Simulation summary

formula  space group  system  functional  volume [Å³/atom]
ordered AlSe0.5S0.5  No. 8  -  PET-OMat-S+D3(BJ) (machine-learned potential)  22.9
LiCuS2  No. 58  (010) biaxial strain, ε = -4.5%  DFT (PBEsol)  15.3
IrNiSi2  Pmn21  -  DFT (PBEsol)  13.2
L21 Co2MnGa  -  -  MACE-MPA-0 (machine-learned potential)  11.8